compound & symmetry & theory & average DOS within approximately ±0.4 eV of the Fermi level [states/eV per atom] \\
\hline
Ag3 Au4 Cd1 In1 & P1 & GGA-PBEsol & 0.281 \\